Cs6PbF8 (R-3, No. 148) by r2SCAN → mean net atomic charge of Cs from Bader analysis 0.89 e, mean net atomic charge of Pb from Bader analysis 1.54 e, mean net atomic charge of F from Bader analysis -0.86 e
MgCr2Pt9 (P4/mmm, No. 123) by r2SCAN → mean net atomic charge of Mg from Bader analysis 1.66 e, mean net atomic charge of Cr from Bader analysis 1.19 e, mean net atomic charge of Pt from Bader analysis -0.45 e
RbTlTeSe4 (Cm) by r2SCAN+rVV10 → mean net atomic charge of Rb from Bader analysis 0.80 e, mean net atomic charge of Tl from Bader analysis 0.56 e, mean net atomic charge of Te from Bader analysis 0.36 e, mean net atomic charge of Se from Bader analysis -0.43 e
AgCuPSe4 (I-4, No. 82) by r2SCAN+rVV10 → mean net atomic charge of Ag from Bader analysis 0.37 e, mean net atomic charge of Cu from Bader analysis 0.48 e, mean net atomic charge of P from Bader analysis 0.51 e, mean net atomic charge of Se from Bader analysis -0.34 e
Mn2Rh4GaGe (R-3m, No. 166) by r2SCAN → mean net atomic charge of Mn from Bader analysis 0.87 e, mean net atomic charge of Rh from Bader analysis -0.66 e, mean net atomic charge of Ga from Bader analysis 0.54 e, mean net atomic charge of Ge from Bader analysis 0.35 e
PdIrVS4 (Imma, No. 74) by r2SCAN → mean net atomic charge of Pd from Bader analysis 0.35 e, mean net atomic charge of Ir from Bader analysis 0.61 e, mean net atomic charge of V from Bader analysis 1.52 e, mean net atomic charge of S from Bader analysis -0.62 e
LiHC2O2 (P-1, No. 2) by r2SCAN → mean net atomic charge of Li from Bader analysis 0.91 e, mean net atomic charge of H from Bader analysis 0.09 e, mean net atomic charge of C from Bader analysis 0.85 e, mean net atomic charge of O from Bader analysis -1.34 e
NiSe4 (P21/c, No. 14) by r2SCAN+rVV10 → mean net atomic charge of Ni from Bader analysis 0.49 e, mean net atomic charge of Se from Bader analysis -0.12 e
RbAu(SO4)2 (P-1, No. 2) by r2SCAN → mean net atomic charge of Rb from Bader analysis 0.92 e, mean net atomic charge of Au from Bader analysis 1.32 e, mean net atomic charge of S from Bader analysis 4.01 e, mean net atomic charge of O from Bader analysis -1.28 e
Ti4Co3Ir (R-3m, No. 166) by r2SCAN → mean net atomic charge of Ti from Bader analysis 1.39 e, mean net atomic charge of Co from Bader analysis -1.09 e, mean net atomic charge of Ir from Bader analysis -2.29 e
V2Co3B2 (Cmmm, No. 65) by r2SCAN → mean net atomic charge of V from Bader analysis 1.22 e, mean net atomic charge of Co from Bader analysis -0.20 e, mean net atomic charge of B from Bader analysis -0.91 e
C10H13BrO2 (P21) by r2SCAN+rVV10 → mean net atomic charge of C from Bader analysis 0.17 e, mean net atomic charge of H from Bader analysis 0.05 e, mean net atomic charge of O from Bader analysis -1.12 e, mean net atomic charge of Br from Bader analysis -0.16 e
C12H10ClN3O4 (P-1, No. 2) by r2SCAN+rVV10 → mean net atomic charge of C from Bader analysis 0.29 e, mean net atomic charge of H from Bader analysis 0.25 e, mean net atomic charge of O from Bader analysis -0.87 e, mean net atomic charge of N from Bader analysis -0.76 e, mean net atomic charge of Cl from Bader analysis -0.21 e
Li2CdMnF6 (R3, No. 146) by r2SCAN+U → mean net atomic charge of Li from Bader analysis 0.92 e, mean net atomic charge of Cd from Bader analysis 1.50 e, mean net atomic charge of Mn from Bader analysis 1.65 e, mean net atomic charge of F from Bader analysis -0.83 e
Sr4GeAs4 (P-43n) by r2SCAN+rVV10 → mean net atomic charge of Sr from Bader analysis 1.43 e, mean net atomic charge of Ge from Bader analysis 0.27 e, mean net atomic charge of As from Bader analysis -1.50 e
C21H14N2O3 (P21, No. 4) by r2SCAN+rVV10 → mean net atomic charge of C from Bader analysis 0.23 e, mean net atomic charge of H from Bader analysis 0.08 e, mean net atomic charge of O from Bader analysis -1.16 e, mean net atomic charge of N from Bader analysis -1.29 e
GdTa3O9 (Pnma, No. 62) by r2SCAN → mean net atomic charge of Gd from Bader analysis 2.25 e, mean net atomic charge of Ta from Bader analysis 3.05 e, mean net atomic charge of O from Bader analysis -1.27 e
Cs2Li2PuTe4 (C2/m, No. 12) by r2SCAN+rVV10 → mean net atomic charge of Cs from Bader analysis 0.76 e, mean net atomic charge of Li from Bader analysis 0.87 e, mean net atomic charge of Pu from Bader analysis 1.65 e, mean net atomic charge of Te from Bader analysis -1.23 e
C15H13Cl2N3O5 (Cc, No. 9) by r2SCAN+rVV10 → mean net atomic charge of C from Bader analysis 0.40 e, mean net atomic charge of H from Bader analysis 0.09 e, mean net atomic charge of O from Bader analysis -0.92 e, mean net atomic charge of N from Bader analysis -0.70 e, mean net atomic charge of Cl from Bader analysis -0.24 e
Sc3Ir2Si4 (C2/m, No. 12) by r2SCAN → mean net atomic charge of Sc from Bader analysis 1.58 e, mean net atomic charge of Ir from Bader analysis -2.08 e, mean net atomic charge of Si from Bader analysis -0.14 e
C14H14ClN3O (P-1, No. 2) by r2SCAN+rVV10 → mean net atomic charge of C from Bader analysis 0.23 e, mean net atomic charge of H from Bader analysis 0.20 e, mean net atomic charge of O from Bader analysis -1.22 e, mean net atomic charge of N from Bader analysis -1.33 e, mean net atomic charge of Cl from Bader analysis -0.76 e
Ca2Ni17 (R-3m) by r2SCAN → mean net atomic charge of Ca from Bader analysis 1.37 e, mean net atomic charge of Ni from Bader analysis -0.16 e
Sc2Zr4Sn3N3 (C2/c, No. 15) by r2SCAN → mean net atomic charge of Sc from Bader analysis 1.56 e, mean net atomic charge of Zr from Bader analysis 1.52 e, mean net atomic charge of Sn from Bader analysis -1.07 e, mean net atomic charge of N from Bader analysis -1.99 e
Pd7InBi2As2 (C2/m, No. 12) by r2SCAN → mean net atomic charge of Pd from Bader analysis -0.28 e, mean net atomic charge of In from Bader analysis 0.82 e, mean net atomic charge of Bi from Bader analysis 0.48 e, mean net atomic charge of As from Bader analysis 0.08 e
Ca7MnN6 (Pbcn) by r2SCAN → mean net atomic charge of Ca from Bader analysis 1.39 e, mean net atomic charge of Mn from Bader analysis 1.40 e, mean net atomic charge of N from Bader analysis -1.85 e
Rb2YPuSe4 (P2/m, No. 10) by r2SCAN+rVV10 → mean net atomic charge of Rb from Bader analysis 0.79 e, mean net atomic charge of Y from Bader analysis 1.98 e, mean net atomic charge of Pu from Bader analysis 1.75 e, mean net atomic charge of Se from Bader analysis -1.33 e
La3PtIn11 (P4/mmm, No. 123) by r2SCAN → mean net atomic charge of La from Bader analysis 1.23 e, mean net atomic charge of Pt from Bader analysis -1.33 e, mean net atomic charge of In from Bader analysis -0.22 e
Cs2Rb3InBr6 (C2/m, No. 12) by r2SCAN+rVV10 → mean net atomic charge of Cs from Bader analysis 0.83 e, mean net atomic charge of Rb from Bader analysis 0.84 e, mean net atomic charge of In from Bader analysis 0.72 e, mean net atomic charge of Br from Bader analysis -0.82 e
Ca2Rh3PdAs4 (P-4m2, No. 115) by r2SCAN → mean net atomic charge of Ca from Bader analysis 1.44 e, mean net atomic charge of Rh from Bader analysis -0.49 e, mean net atomic charge of Pd from Bader analysis -0.33 e, mean net atomic charge of As from Bader analysis -0.27 e
W2NiB2 (P4/mbm, No. 127) by r2SCAN → mean net atomic charge of W from Bader analysis 0.96 e, mean net atomic charge of Ni from Bader analysis -0.15 e, mean net atomic charge of B from Bader analysis -0.88 e
Y2PdPt9 (P4/mmm, No. 123) by r2SCAN → mean net atomic charge of Y from Bader analysis 1.80 e, mean net atomic charge of Pd from Bader analysis 0.17 e, mean net atomic charge of Pt from Bader analysis -0.42 e
Mg14NiCrO16 (Pmmm, No. 47) by r2SCAN+U → mean net atomic charge of Mg from Bader analysis 1.74 e, mean net atomic charge of Ni from Bader analysis 1.18 e, mean net atomic charge of Cr from Bader analysis 1.46 e, mean net atomic charge of O from Bader analysis -1.69 e